Formula & Space group & Theory & In 5p orbital occupancy per atom & Mean energy of the filled indium 5p states measured from the Fermi level [eV] \\
\hline
NiPd6In & P4/mmm & DFT (r2SCAN) & 2.0 & -3.73 \\